DFT results

| Formula | Space group | System | Theory | Remark | Result |
|---|---|---|---|---|---|
| Pd$_{2}$ZrCeSb$_{2}$ | C2/m | uniaxial [11$\bar{2}$0] strain of -3% | DFT-HSE06 | - | theoretical band gap 0.00 eV |
| Ge3As4 | Fd-3m | - | DFT-HSE06 | - | theoretical band gap 0.00 eV |
| SiGe$_{7}$ | P$\bar{4}$m2 | uniaxial [110] strain of -3% | GFN1-xTB (tight binding) | without LO-TO splitting | ω$_{max}$(Γ) 319 1/cm |
| TiSi$_{2}$C$_{3}$ | P3m1 | - | MACE-MPA-0 (machine-learned potential) | - | lowest zone-centre optic mode frequency (negative when imaginary) 137.8 1/cm |
| AgLu$_{2}$C | R$\bar{3}$m | - | WC | - | D(E) averaged from about 0.2 eV below to about 0.2 eV above E$_{F}$ 0.826 states/eV per atom; mean carrier speed at the Fermi energy 3.339 10⁵ m/s |
| Ca$_{2}$SrBaO$_{8}$ | C2/m | - | DFT-r2SCAN | - | relative permittivity ε$_{r}$ (electronic contribution, averaged over directions) 3.277; n$_{∞}$ (orientational average) 1.810 |
| Cd$_{2}$Hg$_{2}$MgS$_{5}$ | Imm2 | - | r2SCAN+SOC | - | formation energy -0.76 eV atom⁻¹ |
| InBa$_{3}$O | Pm$\bar{3}$m | - | DFT-PBEsol | - | D(E) averaged from about 0.4 eV below to about 0.4 eV above E$_{F}$ 0.780 states/eV per atom |